Calculations on Sn at the Bi position in rhombohedral BiC3InN6 (space group No. 161) (1/4 substitution) with DFT-r2SCAN yield a net spin moment of the cell of 1 μB and a largest spin moment on one atom of 0.175 μB. Calculations on N at the O position (2-fold site) in tetragonal perovskite lead titanate (1/18 substitution) with optB88-vdW yield a net spin moment of the cell of 1 μB and a largest spin moment on one atom of 0.574 μB. Calculations on a neutral Cd vacancy in trigonal CdMgSSe (space group No. 156) (36-atom supercell) with HSE03 (remark: doubtful) yield a net spin moment of the cell of 2 μB. With DFT-PBE, we obtain for a neutral P vacancy (next to 1 Al and 3 Ga) in trigonal ordered Al0.5Ga0.5P (space group No. 156) (32-atom supercell) (remark: doubtful: the moment doesn't fit the electron count, so bands are partly filled on this k-mesh) a net spin moment of the cell of 0.558 μB and a largest spin moment on one atom of 0.051 μB. Calculations on Nb substituting for Ti (site 2 of 3) in TiSiC2 (space group P3m1) (1 in 12) with DFT-PBE (remark: doubtful: the moment doesn't fit the electron count, so bands are partly filled on this k-mesh) yield a net spin moment of the cell of 0.862 μB and a largest spin moment on one atom of 0.053 μB. Calculations on a neutral Sr interstitial in LiSrN (space group P42/mmc) (24-atom cell) with DFT-PBE (remark: doubtful) yield a net spin moment of the cell of 0.296 μB and a largest spin moment on one atom of 0.011 μB. Calculations on Mo substituting for V in Li2CuVS4 (space group P-42m) (1 in 4) with DFT-PBE yield a net spin moment of the cell of 0.999 μB and a largest spin moment on one atom of 0.543 μB. With r2SCAN+rVV10, we obtain for a neutral N vacancy in w-BN (space group P63mc) (36-atom cell) a net spin moment of the cell of 1 μB and a largest spin moment on one atom of 0.203 μB. With DFT-PBEsol, we obtain for Fe at the Ti position in orthorhombic barium titanate (space group No. 25) ((100)-oriented, in-plane biaxial strain of -3%, 1 of 8 sites doped) a net spin moment of the cell of 4 μB and a largest spin moment on one atom of 2.828 μB. With DFT-PBE, we obtain for Bi at the Zr position in orthorhombic ordered Hf0.5Zr0.5O2 (space group No. 50) (1/4 substitution) a net spin moment of the cell of 0.999 μB and a largest spin moment on one atom of 0.163 μB. Calculations on a neutral Na vacancy in cubic sodium hexafluorobismuthate (space group No. 225) (32-atom supercell) with DFT-PBEsol (remark: doubtful) yield a net spin moment of the cell of 0.997 μB. With PBEsol+D3(BJ), we obtain for La at the Ba position (next to 3 S and 3 Se) in hexagonal Ba3S2Se (space group No. 187) (x_La = 16.7%) (remark: doubtful) a net spin moment of the cell of 0.499 μB and a largest spin moment on one atom of 0.215 μB. With PBEsol+D3(BJ), we obtain for Bi substituting for Si (site 4 of 7) in SnSi7C8 (space group Cm) (14.3% Bi) (remark: doubtful) a net spin moment of the cell of 0.000 μB and a largest spin moment on one atom of 0.000 μB. With r2SCAN+rVV10, we obtain for S at the N position (site 3 of 4) in α-silicon nitride (1/16 substitution) a net spin moment of the cell of 1 μB and a largest spin moment on one atom of 0.186 μB. With rSCAN, we obtain for a neutral Sn vacancy (site 2 of 3) in triclinic ordered Sn0.1875Si0.3125Ge0.5 (space group No. 1) (32-atom supercell) a net spin moment of the cell of 0.099 μB and a largest spin moment on one atom of 0.011 μB. With MS2, we obtain for a neutral As vacancy (site 1 of 5) in monoclinic ordered AlP0.375As0.625 (space group No. 8) (32-atom supercell) (remark: doubtful) a net spin moment of the cell of 0.111 μB and a largest spin moment on one atom of 0.029 μB. With DFT-PBE, we obtain for Pb at the Fe position in rhombohedral bismuth ferrite (1/6 substitution) a net spin moment of the cell of 3.998 μB and a largest spin moment on one atom of 3.723 μB. Calculations on neutral interstitial Ba in benitoite-type BaO9Si3Ti (28-atom supercell) with WC (remark: doubtful) yield a net spin moment of the cell of 2 μB and a largest spin moment on one atom of 0.909 μB. With PBEsol+D3, we obtain for neutral antisite Al on the As sublattice (next to 3 Al and 1 Ga) in rhombohedral Al3As3GaP (space group No. 160) (32-atom supercell) (remark: doubtful) a net spin moment of the cell of 0.139 μB and a largest spin moment on one atom of 0.035 μB. With DFT (LDA), we obtain for N at the O position in spinel cadmium gallate (x_N = 12.5%) a net spin moment of the cell of 1 μB and a largest spin moment on one atom of 0.614 μB. With DFT-HSE06, we obtain for N substituting for O (site 1 of 8) in MgZnO2 (space group P3m1) (12.5% N) (remark: doubtful) a net spin moment of the cell of 0.339 μB and a largest spin moment on one atom of 0.236 μB. With DFT-PBEsol, we obtain for Bi substituting for Te in Hg5S4Te (space group I-4m2) (1 in 5) (remark: doubtful: the moment doesn't fit the electron count, so bands are partly filled on this k-mesh) a net spin moment of the cell of 0.751 μB and a largest spin moment on one atom of 0.123 μB. Calculations on Ge at the Al position in rhombohedral AlGaMgO4 (space group No. 160) (1/4 substitution) with r2SCAN+rVV10 (remark: doubtful: the moment doesn't fit the electron count, so bands are partly filled on this k-mesh) yield a net spin moment of the cell of 0.875 μB and a largest spin moment on one atom of 0.270 μB. Calculations on a neutral Zn vacancy (site 3 of 3) in 6H-zinc sulfide (36-atom supercell) with DFT-PBEsol (remark: doubtful) yield a net spin moment of the cell of 0.125 μB and a largest spin moment on one atom of 0.019 μB. With rev-vdW-DF2, we obtain for a neutral Cr vacancy in orthorhombic chromium oxybromide (space group No. 59) (24-atom supercell) a net spin moment of the cell of 18 μB and a largest spin moment on one atom of 2.608 μB. Calculations on a neutral Se vacancy (site 5 of 5) in trigonal Cd3Hg3Se5Te (space group No. 156) (36-atom supercell) with DFT-PBEsol (remark: doubtful) yield a net spin moment of the cell of 0.144 μB and a largest spin moment on one atom of 0.025 μB. Calculations on Sr at the Na position in cubic ClFNa6O8S2 (space group No. 225) (1/12 substitution) with DFT-PBE (remark: doubtful) yield a net spin moment of the cell of 0.210 μB and a largest spin moment on one atom of 0.072 μB. With DFT (LDA), we obtain for neutral antisite N on the Al sublattice in a sheet of aluminum nitride (32-atom supercell) (remark: doubtful) a net spin moment of the cell of 0.414 μB and a largest spin moment on one atom of 0.074 μB. Calculations on I at the Se position (next to 3 Bi) in a sheet of Bi3SbSe3Te3 (1/6 substitution) with DFT (LDA) (remark: doubtful) yield a net spin moment of the cell of 0.000 μB and a largest spin moment on one atom of 0.000 μB. With revTPSS, we obtain for neutral antisite Mn on the Sr sublattice in tetragonal MnO4Sr2 (space group No. 139) (28-atom supercell) a net spin moment of the cell of 5 μB and a largest spin moment on one atom of 4.415 μB. Calculations on a neutral Cr vacancy in rhombohedral CrFeO3 (space group No. 148) (40-atom supercell) with DFT-PBEsol (remark: doubtful) yield a net spin moment of the cell of 22 μB. With WC, we obtain for vanadium at the Hf position in orthorhombic ordered Hf0.5Ti0.5S2 (space group No. 65) (1/4 substitution) (remark: doubtful: the moment doesn't fit the electron count, so bands are partly filled on this k-mesh) a net spin moment of the cell of 0.630 μB and a largest spin moment on one atom of 0.589 μB.